Computed values

Compound  Symmetry  Case  Functional  Result
Ga4In3P7  R3m  -4.5% biaxial strain parallel to (0001), zero out-of-plane strain  PBEsol  energy relative to the unstrained cell 57.26 meV/atom; mean in-plane stress, positive in tension -9.925 GPa
gallium monosulfide (GaS)  -  sheet, uniaxial ε = -0.8% along the shortest lattice translation  PBEsol  energy relative to the unstrained cell 0.557 meV/atom